Simulation summary

According to a learned potential, on a structure that the potential relaxed and DFT didn't, Ta4O9 (C2/c) has a MLIP-relaxed volume (no DFT relaxation) of 11.77 Å³ per atom, an E_f (MLIP energy and geometry, not DFT-relaxed) of -2.975 eV/atom and a ML-potential decomposition energy (negative if stable, structure relaxed by the potential and not by DFT) of 22 meV per atom.
At the r²SCAN level, rhombohedral Cu₃Co₄Hf₄Mg₃Sb₇ (R3, No. 146) shows a density of 8.70 g/cm³, an energy relative to the most stable decomposition products of 95 meV per atom and a cohesive energy (E_coh) of 4.21 eV/atom.
According to r²SCAN, the (102) surface of Mn2Fe3O2 (I4/mmm) has a surface energy per unit area of 1.9 J/m2.
At the r²SCAN level, HfTi2O6 (C2/m) shows a modulus of rigidity of 47 GPa and a Young's modulus E of 123 GPa.
According to optB86b-vdW, tetragonal InBaI₂F (P4/nmm, No. 129) has a V/N of 33 Å³ per atom.
According to r²SCAN, Nb2MoC3 (P-3m1) has an average surface energy γ_avg of the Wulff particle of 1.35 J/m2, a percentage of total facet area from the dominant form in the equilibrium morphology of 100 %, an ECS flatness of 1, a degree of elongation of the equilibrium particle shape of 1, a particle sphericity from the Wulff construction of 0.81 and an E_f of a 5 nm nanoparticle of -0.232 eV/atom.
At the HSE06 level, monoclinic WMg₃N₄ (P2/c, No. 13) shows an enthalpy of formation of -0.8 eV/atom.
According to r2SCAN+rVV10, a (112̄0)-oriented surface of trigonal CdMgSr₃Sb₂Te₂ (P3m1, No. 156) has a surface energy per unit area of 0.7 J/m2.